Calculated properties

Na2MgMnF7 (space group Imma) was studied in PBE+U, where its formation enthalpy equals -3.18 eV/atom.
Within PBE, monoclinic hafnium(IV) oxide (remark: doubtful: it includes the strain energy of another functional's geometry) is found to have a formation enthalpy of -3.46 eV/atom. As measured, it has a formation enthalpy of -1144.7 kJ/mol, or -3.9547 eV/atom (monoclinic, 298 K).
Within PBEsol, HfMoCSi (space group R3m) is found to have a formation enthalpy of -0.45 eV/atom.
FeVSi<sub>2</sub> (space group P2<sub>1</sub>, No. 4) was studied in PBE (remark: doubtful: it includes the strain energy of another functional's geometry), where its formation enthalpy equals -0.40 eV/atom.
HfWVC<sub>3</sub> (space group P-3m1, No. 164) (P-3m1 order with 0% unlike pairs) was studied in RPBE (remark: doubtful: it includes the strain energy of another functional's geometry), where its formation enthalpy equals -0.40 eV/atom.
Within PBE, Ti<sub>4</sub>TaC<sub>5</sub> (space group R-3m, No. 166) is found to have a formation enthalpy of -0.87 eV/atom.
Hg<sub>5</sub>Sn (space group R32, No. 155) was studied in PBE+D3(BJ) (remark: doubtful: it includes the strain energy of another functional's geometry), where its formation enthalpy equals 0.03 eV/atom.
HfSi5N8 (space group Pm) was studied in PBE (remark: doubtful: it includes the strain energy of another functional's geometry), where its formation enthalpy equals -0.95 eV/atom.